compound, space group, method, result, measured
lanthanum oxytelluride, I4/mmm, PBEsol, a 4.083 Å; c-axis lattice parameter 12.948 Å, "a = 4.12, c = 13.1 Å (tetragonal)"
zinc tungsten oxide, P2/c, vdW-DF3-opt2, longitudinal sound speed 5.35 km s⁻¹; speed of sound (shear) 2.62 km s⁻¹; Debye characteristic temperature 390 K, -